Q: What does r2SCAN give for CaLa2VO6 (R-3)?
A: The average volume per atom is 13.3 A^3/atom.

Task: estimate the HSE06 result for orthorhombic ordered ScP0.8As0.2 (Immm).
Answer: average volume per atom 19.0 A^3/atom